DFT results

r2SCAN+rVV10 gives CsUTiSe<sub>5</sub> (space group Pmma) a states at the Fermi level of 0.36 per eV per atom.
r2SCAN shifted to the HSE06 gap gives Ba<sub>3</sub>SiO<sub>3</sub>(PO<sub>4</sub>)(OH) (space group C2) an onset of direct absorption at 1 per μm of 7.04 eV, a theoretical onset above band gap of 0.19 eV, an onset of direct absorption at 10 per μm of 7.42 eV, a direct absorption at 589 nm of 0.00 per μm and an efficiency of an ideal solar cell 0.5 μm thick by direct absorption of 0.0 %.